We ran r2SCAN+rVV10//rev-vdW-DF2 on the reaction Ir(MeCp)(cod)* → Ir(cod)* + (MeCp)* on Ir(211) precovered with 7.7 O per nm² (1.82 nm² cell, cod: 1,5-cyclooctadiene) (remark: the same calculation in rev-vdW-DF2 missed its lab check on clean surfaces' barriers; it binds differently on the clean surface; the top lies below the separated reactants or products) and found that its transition-state destabilisation relative to the clean surface, both energies referenced to the gas (positive = less stable) is 1.90 eV.

We ran rev-vdW-DF2 on the reaction H2* + Cl* → HCl* + H* on Si-terminated PtSi(011) (axes b < a < c) precovered with 6.3 Cl per nm² (1.58 nm² cell) (remark: this method missed its lab check on clean surfaces' barriers) and found that its transition-state destabilisation relative to the clean surface, both energies referenced to the gas (positive = less stable) is 1.01 eV.

When the dissociation of Rh(CH2CHCH2)(CO)2* into Rh(CO)2* and CH2CHCH2* on the Al/Rh-terminated RhAl(110) surface precovered with 15.8 Rh atoms per nm² (slab area 1.01 × 10⁻¹⁴ cm² per cell) is calculated with rev-vdW-DF2 (remark: this method missed its lab check on clean surfaces' barriers; the saddle is mainly another motion than the bond's breaking; it binds differently on the clean surface), the transition-state destabilisation relative to the clean surface, both energies referenced to the gas (positive = less stable) is 0.02 eV.

When dissociation of adsorbed Rh(acac)(CO)2 into Rh(CO)2* and acac* on rhodium(211) bearing a CO precoverage of 7.3 nm⁻² (1.78 nm² cell, acac: acetylacetonate) is calculated with RPBE//rev-vdW-DF2 (remark: it binds differently on the clean surface), the transition-state destabilisation relative to the clean surface, both energies referenced to the gas (positive = less stable) is 3.07 eV.

When the reaction Cu(hfac)(cod)* → Cu(cyclo[CCH2CH2CHCHCH2CH2CH])(hfac)* + H* on Al-terminated θ-CuAl2(001) precovered with 1.6 hfac per nm² (1.83 nm² cell, cod: 1,5-cyclooctadiene, hfac: hexafluoroacetylacetonate) is calculated with r2SCAN+rVV10//rev-vdW-DF2 (remark: the same calculation in rev-vdW-DF2 missed its lab check on clean surfaces' barriers; the barrier may be far too high, as the path may not begin at the reactant's lowest pose; the surface itself rearranges; the layer rearranges into a higher form than its reference, and a lower one may exist; it binds differently on the clean surface), the transition-state destabilisation relative to the clean surface, both energies referenced to the gas (positive = less stable) is 0.49 eV.

We ran rev-vdW-DF2 on the reaction HCl* → Cl* + H* on Si-terminated Mo3Si(110) precovered with 8.9 C per nm² (1.35 nm² cell) (remark: this method missed its lab check on clean surfaces' barriers; the surface itself rearranges; may include a further rebuilding of the surface; the clean surface's value is doubtful) and found that its transition-state destabilisation relative to the clean surface, both energies referenced to the gas (positive = less stable) is 0.13 eV.

We ran RPBE//rev-vdW-DF2 on F loss from adsorbed IrF6 to give IrF5* and F* on the Al/Ir termination of IrAl(110) after preadsorption of 3.9 C2H5/nm² (slab area 1.02 × 10⁻¹⁴ cm² per cell) (remark: the clean surface's value is doubtful) and found that its transition-state destabilisation relative to the clean surface, both energies referenced to the gas (positive = less stable) is 0.10 eV.

We ran rev-vdW-DF2 on the reaction Ru(dmbd)(CO)3* → Ru(dmbd)(CO)2* + CO* on Ru(0001) precovered with 3.8 CO per nm² (1.59 nm² cell, dmbd: 2,3-dimethylbutadiene) (remark: this method missed its lab check on clean surfaces' barriers; the clean surface's value is doubtful) and found that its transition-state destabilisation relative to the clean surface, both energies referenced to the gas (positive = less stable) is 0.02 eV.

We ran optB88-vdW//rev-vdW-DF2 on CH3CH2OH* → CH3CH2O* + H* on Mo(110) already carrying 2.9 × 10¹⁴ (CH3)3CN/cm² (slab area 1.75 × 10⁻¹⁴ cm² per cell) (remark: the same calculation in rev-vdW-DF2 missed its lab check on clean surfaces' barriers; the clean surface's cell may differ in width) and found that its transition-state destabilisation relative to the clean surface, both energies referenced to the gas (positive = less stable) is 0.37 eV.

When the reaction Ti(N(CH3)2)4* → Ti(CH3NCH2)(N(CH3)2)3* + H* on Si-terminated C54-TiSi2(111) precovered with 3.9 N(CH3)2 per nm² (1.82 nm² cell) is calculated with rev-vdW-DF2 (remark: this method missed its lab check on clean surfaces' barriers; the search may have missed a lower arrangement of the layer; it binds differently on the clean surface), the transition-state destabilisation relative to the clean surface, both energies referenced to the gas (positive = less stable) is 1.62 eV.

When the reaction SiH2Cl2* → SiH2Cl* + Cl* on Si-terminated NbSi2(10-12) precovered with 16.9 Nb per nm² (1.53 nm² cell) is calculated with rev-vdW-DF2 (remark: this method missed its lab check on clean surfaces' barriers; the layer has a lower arrangement that the search missed; the surface itself rearranges; the layer is metastable; the clean surface's value is doubtful; further bonds break past the saddle), the transition-state destabilisation relative to the clean surface, both energies referenced to the gas (positive = less stable) is -2.43 eV.

We ran optB88-vdW//rev-vdW-DF2 on the reaction Al(N(CH3)2)2(CH3)* → Al(N(CH3)2)(CH3)* + N(CH3)2* on Al-terminated Al3Ti(110) precovered with 8.6 C per nm² (1.4 nm² cell) (remark: the same calculation in rev-vdW-DF2 missed its lab check on clean surfaces' barriers; the layer has a lower arrangement that the search missed; the surface itself rearranges; counts from the reactant's rearranged layer; may include a further rebuilding of the surface; it binds differently on the clean surface) and found that its transition-state destabilisation relative to the clean surface, both energies referenced to the gas (positive = less stable) is -2.31 eV.

We ran r2SCAN+rVV10//rev-vdW-DF2 on the reaction NiCp(NO)* → Ni(Cp)* + NO* on Ni-terminated δ-Ni2Si(100) (axes b < a < c) precovered with 13.4 Si per nm² (slab area 1.05 × 10⁻¹⁴ cm² per cell) (remark: the same calculation in rev-vdW-DF2 missed its lab check on clean surfaces' barriers; it binds differently on the clean surface) and found that its transition-state destabilisation relative to the clean surface, both energies referenced to the gas (positive = less stable) is 0.07 eV.

We ran optB88-vdW//rev-vdW-DF2 on the SiCl4* → SiCl3* + Cl* reaction on tmm-precovered (2.1 tmm/nm²) RuSi(110) of CsCl type with Ru/Si termination (0.97 nm² cell, tmm: trimethylenemethane) (remark: the same calculation in rev-vdW-DF2 missed its lab check on clean surfaces' barriers; DFT didn't follow the whole path; the clean surface's value is doubtful) and found that its transition-state destabilisation relative to the clean surface, both energies referenced to the gas (positive = less stable) is -0.12 eV.

We ran RPBE//rev-vdW-DF2 on the reaction Si3H8* → SiH3SiH2SiH2* + H* on Si-terminated IrSi(011) (axes b < a < c) precovered with 2.5 CH2CHCH2 per nm² (slab area 1.57 × 10⁻¹⁴ cm² per cell) (remark: the saddle has no imaginary mode on a rigid slab; the layer rearranges into a higher form than its reference, and a lower one may exist; the saddle is mainly another motion than the bond's breaking; it binds differently on the clean surface; the clean surface's value is doubtful) and found that its transition-state destabilisation relative to the clean surface, both energies referenced to the gas (positive = less stable) is 0.79 eV.

We ran optB88-vdW//rev-vdW-DF2 on the reaction AlH3(N(CH3)3)* → AlH2(N(CH3)3)* + H* on Al/Ni-terminated NiAl(110) precovered with 2.4 dmap per nm² (1.64 nm² cell, dmap: 1-dimethylamino-2-propoxide) (remark: the same calculation in rev-vdW-DF2 missed its lab check on clean surfaces' barriers; the layer has a lower arrangement that the search missed; the clean surface's cell may differ in width) and found that its transition-state destabilisation relative to the clean surface, both energies referenced to the gas (positive = less stable) is 0.05 eV.

When the reaction Si2Cl6* → 2 SiCl3* on Ni/Si-terminated NiSi(111) precovered with 0.6 iPr-dad per nm² (1.54 nm² cell, iPr-dad: 1,4-diisopropyl-1,4-diazabutadiene) is calculated with RPBE//rev-vdW-DF2 (remark: only an estimate, as no saddle converged; the clean surface's cell may differ in width; the clean surface's value is doubtful), the transition-state destabilisation relative to the clean surface, both energies referenced to the gas (positive = less stable) is -0.13 eV.